DFT results

According to r2SCAN, Mg at a Σ = 19 (116)[1-10] symmetric tilt GB in body-centred cubic Mo (on the Mo site under the strongest compression, 1 solute/0.61 nm²) (remark: this method missed its lab check) has a segregation energy relative to a substitutional site in bulk Mo (negative = favorable segregation) of -0.09 eV.